DFT results

Q: What does Stillinger-Weber (force field) give for Cd4 Hg1 S2 Te3 (Cm, no. 8) ((100)-plane biaxial strain: -2%)?
A: The cell volume per atom is 29.3 A^3/atom.

Task: estimate the HSE06@PBE result for a freestanding sheet of Pt3 S1 Se4 Te1 (remark: doubtful).
Answer: ionization potential 6.00 eV

Q: What does DFT-PBEsol give for Hf1 O6 Pb1 Sr1 Ti1 (Pmmm, no. 47)?
A: The calculated minimum direct band gap is 2.380 eV.

Q: What does revTPSS give for La2 O6 Sc1 Y1 (P2_1/c, no. 14)?
A: The calculated band-gap energy is 4.39 eV.

Q: What does DFT-PBE give for W6ZnSiSe6 (P-6) (+1.5% uniaxial strain along [0001])?
A: The strain averaged over the two transverse directions is -0.463 %.

Task: estimate the DFT-HSE06 result for Ba2ScNbO6 (P4/mmm).
Answer: calculated minimum direct band gap 1.888 eV

Task: estimate the DFT-PBEsol result for Al1 Ga1 In2 P4 (Cm, no. 8) ((001)-plane biaxial strain: -1%) (remark: doubtful).
Answer: ε(0) 12.7

Task: estimate the DFT-PBEsol result for Al2 Ga1 In3 N6 (P3m1, no. 156) (-1% axial strain in the [0001] direction) (remark: doubtful: the gap is so narrow that the bands may be inverted).
Answer: hole effective mass mh* harmonically averaged over directions 0.325 m₀

Q: What does EAM (force field) give for Co1 Cu5 Ni4 (P-6m2, no. 187) ((0001)-plane biaxial strain: -1.5%)?
A: The strain-induced change in total energy is 5.650 meV per atom and the average in-plane stress (tensile positive) is -5.495 GPa.

Task: estimate the HSE03 result for As3 Ga3 In1 P1 (Pmm2, no. 25) (-1.5% axial strain in the [010] direction).
Answer: calculated minimum direct band gap 0.821 eV

Task: estimate the PET-OMAD-S (machine-learned potential) result for Al2 K1 Na1 Te4 (I422, no. 97) (-3% axial strain in the [001] direction) (remark: without LO-TO splitting).
Answer: highest phonon wavenumber at q = 0 (without LO–TO splitting) 340 cm^-1

Q: What does LAK give for Hf1 Si4 Zr1 (C2/m, no. 12) (same cell size and shape as ZrTiSi4)?
A: The electronic density of states near the Fermi level (within about 0.4 eV) is 0.238 states/eV per atom.